DFT results

DFT (PBEsol) run on cubic GaRu₂Sc (Fm-3m) finished: D(E) averaged from about 0.2 eV below to about 0.2 eV above EF = 1.149 states/eV per atom, avg. Fermi velocity vF = 3.347 10⁵ m/s, direction-averaged Drude plasma frequency = 5.428 eV, directionally averaged resistivity–mean free path product = 6.519 10⁻¹⁶ Ω m²
MS0 run on tetragonal NbNi₂Ta (P4/mmm) finished: D(E) averaged from about 0.2 eV below to about 0.2 eV above EF = 0.851 states/eV per atom
DFT (PBEsol) run on orthorhombic AsBaSb (Amm2) (remark: doubtful) finished: D(E) averaged from about 0.2 eV below to about 0.2 eV above EF = 0.296 states/eV per atom
MGGAC run on rhombohedral Eu₄MgSe₂Te₃ (R3m) finished: D(E) averaged from about 0.2 eV below to about 0.2 eV above EF = 1.315 states/eV per atom, spin polarisation in the vicinity of the Fermi level = 99.76 %, largest on-site spin moment = 6.603 μ_B
r2SCAN meta-GGA run on orthorhombic GeSiW (Cmmm) finished: D(E) averaged from about 0.2 eV below to about 0.2 eV above EF = 0.121 states/eV per atom, direction-averaged Drude plasma frequency = 2.665 eV, directionally averaged resistivity–mean free path product = 50.51 10⁻¹⁶ Ω m²
WC run on tetragonal GeRu₄Si (P4/mmm) finished: D(E) averaged from about 0.2 eV below to about 0.2 eV above EF = 1.307 states/eV per atom
r2SCAN meta-GGA run on tetragonal NiSiSr (P4/nmm), biaxially strained by +0.5% in the (001) plane finished: D(E) averaged from about 0.2 eV below to about 0.2 eV above EF = 0.583 states/eV per atom, strain energy per atom = 0.525 meV/atom, mean in-plane stress (negative in compression) = 0.484 GPa
optB88-vdW run on InGa2AlAs4 (C2/m) finished: D(E) averaged from about 0.2 eV below to about 0.2 eV above EF = 0.391 states/eV per atom
DFT-LDA run on orthorhombic CoSi (Immm), [010]–[001] shear strain: +2.25% finished: D(E) averaged from about 0.2 eV below to about 0.2 eV above EF = 0.554 states/eV per atom, avg. Fermi velocity vF = 3.062 10⁵ m/s
DFT (PBEsol) run on orthorhombic C₃Si₂W (Imm2), [001] axis strained uniaxially by -0.75% finished: D(E) averaged from about 0.2 eV below to about 0.2 eV above EF = 0.488 states/eV per atom, strain energy per atom = 0.474 meV/atom, uniaxial normal stress (compression negative) = -1.713 GPa
vdW-DF3-opt2 run on trigonal Ag₂BaLaSb₂ (P-3m1), at the lattice parameters of BaLaPd₂Sb₂ finished: D(E) averaged from about 0.2 eV below to about 0.2 eV above EF = 0.558 states/eV per atom
DFT-LDA run on tetragonal Cu₂NbTi₃ (P4/mmm) finished: D(E) averaged from about 0.2 eV below to about 0.2 eV above EF = 1.470 states/eV per atom
rSCAN run on orthorhombic AgCu₂Sr₂ (Immm) finished: D(E) averaged from about 0.2 eV below to about 0.2 eV above EF = 0.549 states/eV per atom
rev-vdW-DF2 run on ScRhPtAu (Pmmm) finished: D(E) averaged from about 0.2 eV below to about 0.2 eV above EF = 0.814 states/eV per atom, avg. Fermi velocity vF = 3.228 10⁵ m/s
revTPSS run on Sr3ZnGa3Si2 (P-62m) finished: D(E) averaged from about 0.2 eV below to about 0.2 eV above EF = 0.370 states/eV per atom
HSE06 hybrid DFT run on WMo4 (R-3m) finished: D(E) averaged from about 0.2 eV below to about 0.2 eV above EF = 0.424 states/eV per atom
WC run on tetragonal Cr₅Ta₃ (P4/mmm) finished: D(E) averaged from about 0.2 eV below to about 0.2 eV above EF = 0.619 states/eV per atom
HSE06 hybrid DFT run on monoclinic AsIn₅N₂Sb₂ (Cm) finished: D(E) averaged from about 0.2 eV below to about 0.2 eV above EF = 0.101 states/eV per atom
revTPSS run on trigonal C₄Si₂TaW (P3m1) finished: D(E) averaged from about 0.2 eV below to about 0.2 eV above EF = 0.412 states/eV per atom
mBEEF run on rutile IrO₂, under uniaxial strain of +2% in the [110] direction, other dimensions fixed finished: D(E) averaged from about 0.2 eV below to about 0.2 eV above EF = 0.497 states/eV per atom, strain energy per atom = 6.160 meV/atom, uniaxial normal stress (compression negative) = 9.700 GPa
optB86b-vdW run on ScHf3C2S2 (P3m1) finished: D(E) averaged from about 0.2 eV below to about 0.2 eV above EF = 0.339 states/eV per atom
r²SCAN+SOC run on CoPt3 (Pm-3m) finished: D(E) averaged from about 0.2 eV below to about 0.2 eV above EF = 1.394 states/eV per atom, largest on-site spin moment = 2.207 μ_B, magnitude of the largest atomic orbital magnetic moment = 0.083 μ_B; vs expt.: ordered moment 1.64 μB (Cu3Au type, for Co, atomically ordered)
TPSS run on hexagonal Ag₂Mg₃Sr (P6/mmm) finished: D(E) averaged from about 0.2 eV below to about 0.2 eV above EF = 0.530 states/eV per atom
HSE06 hybrid DFT run on orthorhombic CaLaZn₄ (Imm2) finished: D(E) averaged from about 0.2 eV below to about 0.2 eV above EF = 0.580 states/eV per atom
r2SCAN meta-GGA run on tetragonal DyRuSi₃ (I4mm) (remark: doubtful) finished: D(E) averaged from about 0.2 eV below to about 0.2 eV above EF = 0.955 states/eV per atom
DFT-LDA run on rhombohedral Ga₄InP₄Sb (R3m) finished: D(E) averaged from about 0.2 eV below to about 0.2 eV above EF = 0.142 states/eV per atom
HSE06 hybrid DFT run on tetragonal AgGaNSr (P4/nmm) finished: D(E) averaged from about 0.2 eV below to about 0.2 eV above EF = 0.225 states/eV per atom
MS-B86bl run on rhombohedral Ag₄P₂Sr (R-3m) finished: D(E) averaged from about 0.2 eV below to about 0.2 eV above EF = 0.095 states/eV per atom
DFT-LDA run on cubic Nb₃W₅ (Im-3m) finished: D(E) averaged from about 0.2 eV below to about 0.2 eV above EF = 0.430 states/eV per atom
r²SCAN+D3(BJ) run on tetragonal BiMoSb (I4/mmm), 1 GPa finished: D(E) averaged from about 0.2 eV below to about 0.2 eV above EF = 0.513 states/eV per atom
DFT (PBEsol) run on Ga4N3As (P3m1) finished: D(E) averaged from about 0.2 eV below to about 0.2 eV above EF = 0.157 states/eV per atom
r²SCAN+SOC run on Na3ZnF6 (R3), on the lattice of Na3HgF6 (remark: doubtful: the average over energy may be far from the value at the Fermi level itself, and can even change the other way) finished: D(E) averaged from about 0.2 eV below to about 0.2 eV above EF = 1.037 states/eV per atom